Q: What does HISS give for As replacing Ge (As_Ge) (next to 4 Si) in Sn3Ge2Si7 in No. 8 (1 in every 6 substituted)?
A: The D(E) averaged from about 0.4 eV below to about 0.4 eV above EF is 0.158 states/eV per atom.

Task: estimate the DFT-PBEsol result for a neutral Si vacancy in Mg2IrSi2 in P4/mbm (40-atom cell).
Answer: D(E) averaged from about 0.4 eV below to about 0.4 eV above EF 0.248 states/eV per atom

Task: estimate the DFT (LDA) result for Se replacing Nb (Se_Nb) in monoclinic yttrium orthoniobate (1 in every 4 substituted) (remark: doubtful).
Answer: theoretical widest gap in the density of states around EF 1.712 eV
When undoped YNbO4 (C2/c) is measured, the optical gap is 4.3 eV (luminescence excitation spectrum).

Q: What does DFT-PBEsol give for the neutral La vacancy (V_La) (14-fold site) in La6CoTe2 in No. 157 (27 atoms/cell)?
A: The maximum host-atom displacement is 0.349 Å.

Task: estimate the DFT-r2SCAN result for the neutral P vacancy (V_P) (site 5 of 6) in ordered In0.5Al0.5P in No. 25 (24-atom supercell, referenced to the pure elements).
Answer: energy of formation 3.53 eV

Task: estimate the r2SCAN0 result for the neutral Te vacancy (V_Te) (6-fold site) in TeAs2 in No. 164 (63 atoms/cell) (remark: doubtful).
Answer: theoretical widest gap in the density of states around EF 0.710 eV and theoretical electronic gap between occupied and empty levels 0.710 eV

Task: estimate the DFT-PBEsol result for the Ba3Ag4Sn2 (010) surface in No. 12 (thickness t = 9.6 Å).
Answer: theoretical band gap 0.00 eV

Q: What does DFT-PBEsol give for a neutral O interstitial in BaEuFe2O5 in P4/mmm (36-atom cell) (remark: not the ground state)?
A: The maximum host-atom displacement is 0.129 Å.

Task: estimate the DFT-r2SCAN result for neutral antisite Ta on the Hf sublattice (Ta_Hf) in Hf3Zr3TaN8 in No. 166 (30-atom supercell, referenced to the pure elements) (remark: doubtful).
Answer: energy of formation 1.77 eV

Q: What does HSE06+D3(BJ) give for WMo3S3Se5 in Pm?
A: The theoretical widest gap in the density of states around EF is 1.240 eV and the theoretical electronic gap between occupied and empty levels is 1.240 eV.

Q: What does N12-SX give for the KLi2F3 (100) surface in No. 139 (thickness t = 5.6 Å)?
A: The theoretical band gap is 7.47 eV.

Task: estimate the r2SCAN-L result for Ru replacing Cu (Ru_Cu) in L12 PdCu3 (1 in every 24 substituted) (remark: doubtful).
Answer: net spin magnetisation per cell 0.000 μ_B